First-principles data

1. C20H14CdO10 (P-1): r2SCAN+rVV10 stiffness matrix element C44 4.9 GPa, stiffness matrix element C55 13.0 GPa, stiffness matrix element C66 11.2 GPa, stiffness matrix element C14 -3.1 GPa, stiffness matrix element C15 -3.4 GPa, stiffness matrix element C16 9.4 GPa
2. Pr3NbO7 (Cmcm): r²SCAN stiffness matrix element C11 274 GPa, stiffness matrix element C12 98.0 GPa, stiffness matrix element C13 124 GPa, stiffness matrix element C22 186 GPa, stiffness matrix element C23 50.8 GPa, stiffness matrix element C33 267 GPa
3. LaNiZn3 (Cmcm): r²SCAN stiffness matrix element C11 91.5 GPa, stiffness matrix element C12 85.2 GPa, stiffness matrix element C13 70.4 GPa, stiffness matrix element C22 108 GPa, stiffness matrix element C23 67.1 GPa, stiffness matrix element C33 91.6 GPa
4. Ag2CuP4O12 (C2/c): r²SCAN stiffness matrix element C46 -2.7 GPa
5. NaEu(C2O4)(SO3)·3H2O (P-1): r2SCAN+rVV10 stiffness matrix element C11 70.5 GPa, stiffness matrix element C12 15.1 GPa, stiffness matrix element C13 12.0 GPa, stiffness matrix element C22 71.5 GPa, stiffness matrix element C23 32.4 GPa, stiffness matrix element C33 78.8 GPa
6. LaCuIn4 (Cmcm): r²SCAN stiffness matrix element C44 17.4 GPa, stiffness matrix element C55 40.9 GPa, stiffness matrix element C66 26.8 GPa
7. Ce2ReC2 (Pnma): r²SCAN stiffness matrix element C44 53.0 GPa, stiffness matrix element C55 69.4 GPa, stiffness matrix element C66 48.0 GPa
8. Mg3RhCu (Cmcm): r²SCAN stiffness matrix element C11 156 GPa, stiffness matrix element C12 58.9 GPa, stiffness matrix element C13 27.4 GPa, stiffness matrix element C22 81.3 GPa, stiffness matrix element C23 59.3 GPa, stiffness matrix element C33 155 GPa
9. Tm3Os (Pnma): r²SCAN stiffness matrix element C44 31.0 GPa, stiffness matrix element C55 46.3 GPa, stiffness matrix element C66 42.8 GPa
10. ScIrGa (Pnma): r²SCAN stiffness matrix element C11 182 GPa, stiffness matrix element C12 110 GPa, stiffness matrix element C13 100 GPa, stiffness matrix element C22 216 GPa, stiffness matrix element C23 153 GPa, stiffness matrix element C33 220 GPa
11. CaLa4Pt4 (I4/m): r²SCAN stiffness matrix element C11 78.9 GPa, stiffness matrix element C12 35.6 GPa, stiffness matrix element C13 28.9 GPa, stiffness matrix element C33 113 GPa, stiffness matrix element C44 15.8 GPa, stiffness matrix element C66 21.9 GPa
12. Rb4MgBr6 (R-3c): r2SCAN+rVV10 stiffness matrix element C11 28.1 GPa, stiffness matrix element C12 11.3 GPa, stiffness matrix element C13 9.7 GPa, stiffness matrix element C33 36.7 GPa, stiffness matrix element C44 10.9 GPa, stiffness matrix element C14 -0.7 GPa